{"compound": "In-Ga-O in the amorphous phase (In:Ga at. ratio 1:1)", "system": "O atom (bonded to 1 In and 2 Ga; 2.51 Å from the defect) at an O vacancy (charge +2; the missing O was bonded to 3 In; nearest metals In at 1.9 Å, In at 2.3 Å, In at 2.4 Å, In at 3.1 Å and Ga at 3.2 Å)", "method": "r²SCAN", "remark": "such values missed their lab check; a learned potential made the glass", "quadrupole coupling C_Q of ¹⁷O [MHz]": 4.00, "field-gradient asymmetry η": 0.15}